Simulation summary

A (10-10) film of La6GaSn2 (about 7 Å thick (on the ordered crystal's own axes)) was studied in HSEsol, where its work function φ equals 2.84 eV.

A substitutional phosphorus impurity at the sulfur site in NiAs-type TiS (substituted fraction x = 1/18) was studied in HSE06, where its density of electronic states g(E) within roughly 0.4 eV on either side of the Fermi level equals 0.365 states/eV per atom.